Calculated properties

Q: What does r2SCAN give for ordered Mg₀.₂Cd₀.₈Te (I-4)?
A: The average volume per atom is 34.9 Å3/atom.